As2SeSCl2 (Pm, monoclinic) by SevenNet-0+D3(BJ) (machine-learned potential) (remark: doubtful: the cell and its end members may not have kept one structure) → energy of mixing ΔE_mix (reference states: AsSCl and AsSeCl, both in space group P21/m) 4.915 meV atom⁻¹